ordered In₀.₇₅Ga₀.₂₅ (Cmmm) by SCAN -> N(E) within ~0.2 eV of E_F 0.378 states/eV per atom
VMoS₄ (P6̄m2) by PBE+D3(BJ) -> N(E) within ~0.2 eV of E_F 0.294 states/eV per atom, spin polarisation in the vicinity of the Fermi level -38.50 %, maximum local spin moment 0.694 μ_B
D022 NbPd3 (I4/mmm), on the lattice of NbAl3 by GGA-PBEsol -> N(E) within ~0.2 eV of E_F 0.550 states/eV per atom, average Fermi velocity 4.371 10⁵ m/s
Ti4Si3Ge (P2/m), -0.75% uniaxial strain along [100] by GGA-PBE -> N(E) within ~0.2 eV of E_F 0.529 states/eV per atom, ΔE vs. the undeformed cell 0.359 meV atom⁻¹, σ_uniaxial (tensile > 0) -0.777 GPa
antiperovskite Co₃InN, -2% uniaxial strain along [111] by RPBE -> N(E) within ~0.2 eV of E_F 0.562 states/eV per atom, spin polarisation in the vicinity of the Fermi level -45.11 %, maximum local spin moment 0.999 μ_B, ΔE vs. the undeformed cell 3.455 meV atom⁻¹, σ_uniaxial (tensile > 0) -4.671 GPa
hcp Rh, at 4.5 GPa by r²SCAN -> N(E) within ~0.2 eV of E_F 1.594 states/eV per atom, average Fermi velocity 3.977 10⁵ m/s
AuTe₂I (Pmma), +1.5% shear strain between [010] and [100] by GGA-PBE (remark: doubtful) -> N(E) within ~0.2 eV of E_F 0.146 states/eV per atom
NbNiAl₂ (I4̄m2) by GGA-PBE -> N(E) within ~0.2 eV of E_F 0.847 states/eV per atom
MnAg (R3̄m), on the lattice of MnCu by GGA-PBE -> N(E) within ~0.2 eV of E_F 1.064 states/eV per atom, average Fermi velocity 3.690 10⁵ m/s, spin polarisation in the vicinity of the Fermi level 8.63 %, maximum local spin moment 2.126 μ_B
Ge₂Ga₂Te₅ (P3̄m1), +1.6% biaxial strain in the (0001) plane by GGA-PBEsol (remark: doubtful) -> N(E) within ~0.2 eV of E_F 0.385 states/eV per atom
Co₃GeSi₂ (Cmmm), +2% biaxial strain in the (010) plane, other dimensions held by GGA-PBEsol -> N(E) within ~0.2 eV of E_F 0.858 states/eV per atom, spin polarisation in the vicinity of the Fermi level -52.90 %, maximum local spin moment 0.613 μ_B, mean in-plane stress (negative in compression) 7.763 GPa
Mn₂Sb₂O₅ (P3̄m1), at 1.5 GPa by optB88-vdW (remark: doubtful: the average over energy may be far from the value at the Fermi level itself, and can even change the other way) -> N(E) within ~0.2 eV of E_F 0.109 states/eV per atom, spin polarisation in the vicinity of the Fermi level 70.17 %